PET-OMAD-S (machine-learned potential) run on Na2La2Si3O10 in I4/mmm, -2.4% biaxial strain in the (001) plane finished: average volume per atom = 11 Å3/atom
GGA-PBEsol run on GeC₂O₆ in C2, monoclinic finished: calculated direct gap Eg,dir = 4.441 eV
LDA run on ZrBr₄ in P2/c, monoclinic, +1.5% biaxial strain in the (001) plane finished: average volume per atom = 30 Å3/atom
GFN1-xTB (tight binding) run on Nb₇V in P2/m, monoclinic, +0.8% uniaxial strain along [010] finished: average volume per atom = 18 Å3/atom
Stillinger-Weber (force field) run on ordered Cd₀.₅Hg₀.₅Te in R3m, rhombohedral, +3% uniaxial strain along [0001] finished: average volume per atom = 34 Å3/atom
revPBE+D3(BJ) run on Bi₅SbSeTe₈, two-dimensional (2D) nanosheet finished: ionization energy = 5.2 eV
r²SCAN run on ordered MnS₀.₅Se₀.₅ in R-3m, rhombohedral (remark: doubtful: it includes the strain energy of another functional's geometry) finished: E_form = -1.0 eV/atom
GGA-PBEsol run on Hf₃MoC₄ in R-3m, rhombohedral finished: N(E) within ~0.2 eV of EF = 0.221 states/eV per atom
GGA-PBEsol run on MgAl in R-3m, rhombohedral, -1% uniaxial strain along [1-100] finished: lowest Γ-point phonon frequency excluding acoustic modes (imaginary reported as negative) = 151.8 cm⁻¹
MACE-MPA-0 (machine-learned potential) run on YAlO₃ in R32, rhombohedral (remark: without LO-TO splitting) finished: highest phonon wavenumber at q = 0 (without LO–TO splitting) = 676 cm⁻¹
MACE-MPA-0+D3(BJ) (machine-learned potential) run on NaAuClI in Pmm2, orthorhombic finished: average volume per atom = 27 Å3/atom
PET-MAD-S 1.6 (machine-learned potential) run on CSi7 in R3 finished: average volume per atom = 16 Å3/atom